Calculated properties

Compound & Symmetry & System & Method & Remark & Result \\
\hline
V2TiMoS8 & Pmm2 & - & rVV10 & - & electronic density of states near the Fermi level (within about 0.4 eV) 0.516 states/eV per atom; spin polarisation near the Fermi level 18.01 %; Hill-averaged shear modulus GH 25.37 GPa; Young's modulus (Voigt–Reuss–Hill average) 65.52 GPa; maximum local spin moment 0.779 μ_B; ν (Hill average) 0.292 \\
MnPtGe & #187 & - & GGA-PBEsol & - & electronic density of states near the Fermi level (within about 0.4 eV) 0.488 states/eV per atom; spin polarisation near the Fermi level -25.87 %; maximum local spin moment 3.550 μ_B \\
Ti2IrAl3 & #194 & - & HSE06 & - & electronic density of states near the Fermi level (within about 0.4 eV) 0.403 states/eV per atom; spin polarisation near the Fermi level 25.06 %; maximum local spin moment 1.093 μ_B \\
Gd3AlO & #21 & - & r²SCAN & - & electronic density of states near the Fermi level (within about 0.4 eV) 0.525 states/eV per atom; maximum local spin moment 7.098 μ_B \\
YZr4O9 & #1 & - & AM05 & doubtful: the average over energy may be far from the value at the Fermi level itself, and can even change the other way & electronic density of states near the Fermi level (within about 0.4 eV) 0.306 states/eV per atom \\
W2SiGe3 & Amm2 & - & LAK & - & electronic density of states near the Fermi level (within about 0.4 eV) 0.307 states/eV per atom \\
HfVGa & #74 & - & WC & - & electronic density of states near the Fermi level (within about 0.4 eV) 0.939 states/eV per atom \\
Ni3Sn-type Ti3In & - & Cd substitutional on Ti, site fraction 1/18 & r²SCAN & - & electronic density of states near the Fermi level (within about 0.4 eV) 1.124 states/eV per atom \\
Mn3SnGe2 & #191 & Si substitutional on Ge, site fraction 1/12 & r²SCAN & - & electronic density of states near the Fermi level (within about 0.4 eV) 0.445 states/eV per atom; spin polarisation near the Fermi level -20.87 %; net spin magnetisation per cell 39.98 μ_B; maximum local spin moment 2.527 μ_B \\
Sr2Pt4Ga3Bi & C222 & neutral Bi-on-Ga antisite (5-fold site), 30-atom cell & HSE06 & - & electronic density of states near the Fermi level (within about 0.4 eV) 0.344 states/eV per atom \\
Ca8Mg4Pd11AuAs16 & #119 & - & r2SCAN+SOC & - & electronic density of states near the Fermi level (within about 0.4 eV) 0.342 states/eV per atom \\
D019 WCo3 & #194 & - & BLYP & - & electronic density of states near the Fermi level (within about 0.4 eV) 0.864 states/eV per atom; spin polarisation near the Fermi level -4.83 %; maximum local spin moment 0.346 μ_B \\
Ta2NbWSe8 & Pmm2 & Bi substituting for Se (next to 1 Ta and 2 W), 1 in 16 & r²SCAN & - & electronic density of states near the Fermi level (within about 0.4 eV) 0.540 states/eV per atom \\
Nb4ZnSnC2 & P-6m2 & - & HSE06 & - & electronic density of states near the Fermi level (within about 0.4 eV) 0.384 states/eV per atom \\
Ti2SiMoC4 & #156 & - & GGA-PBEsol & - & electronic density of states near the Fermi level (within about 0.4 eV) 0.390 states/eV per atom \\
Zr7NbNi & Fmm2 & - & HSE06 & - & electronic density of states near the Fermi level (within about 0.4 eV) 1.059 states/eV per atom \\
CaRh2GaGe & #107 & Cd substitutional on Ga, site fraction 1/5 & N12 & - & electronic density of states near the Fermi level (within about 0.4 eV) 0.427 states/eV per atom \\
Ir2Ga9 & #7 & Zn substitutional on Ga (site 4 of 9), site fraction 1/36 & r²SCAN & - & electronic density of states near the Fermi level (within about 0.4 eV) 0.205 states/eV per atom \\
SrZnSb2 & #129 & Ca substitutional on Sr, site fraction 1/8 & optB88-vdW & doubtful & electronic density of states near the Fermi level (within about 0.4 eV) 0.172 states/eV per atom \\
TaMoS3Se & #160 & - & OFR2 & - & electronic density of states near the Fermi level (within about 0.4 eV) 0.370 states/eV per atom \\
Ta5NbN3 & #146 & neutral Nb vacancy, 36-atom supercell & HSE12s & - & electronic density of states near the Fermi level (within about 0.4 eV) 0.337 states/eV per atom \\
Ba4Ru4As3P & #107 & - & HSE06 & - & electronic density of states near the Fermi level (within about 0.4 eV) 0.465 states/eV per atom; alloy formation enthalpy from the P4/nmm parent compounds BaRuP and BaRuAs 0.430 meV per atom \\
Ag3Zn3In & #176 & - & rev-vdW-DF2 & - & electronic density of states near the Fermi level (within about 0.4 eV) 0.240 states/eV per atom \\
Mg3Sc4Cu & #123 & Cd substitutional on Mg (13-fold site), site fraction 1/12 & GGA-PBEsol & - & electronic density of states near the Fermi level (within about 0.4 eV) 1.060 states/eV per atom \\